Fe2GeZr (space group Fm-3m) by LDA → longitudinal wave speed cL in a polycrystal 6.424 km s⁻¹, transverse elastic wave velocity in the polycrystal 3.485 km s⁻¹, elastic Debye temperature θD 496.1 K
F3HLi4 (space group Pm-3m) by PET-MAD-S 1.6+D3(BJ) (machine-learned potential) → longitudinal wave speed cL in a polycrystal 7.902 km s⁻¹, transverse elastic wave velocity in the polycrystal 4.968 km s⁻¹, elastic Debye temperature θD 822.2 K
V6CuCo (space group Pm-3) by SevenNet-l3i5 (machine-learned potential) → longitudinal wave speed cL in a polycrystal 6.228 km s⁻¹, transverse elastic wave velocity in the polycrystal 2.889 km s⁻¹, elastic Debye temperature θD 415.0 K
MgHg2S3 (space group Cm) by PBEsol (remark: doubtful: it relaxed to a cell whose proportions differ from the given one's by over 8%) → longitudinal wave speed cL in a polycrystal 3.687 km s⁻¹, transverse elastic wave velocity in the polycrystal 1.652 km s⁻¹, elastic Debye temperature θD 191.3 K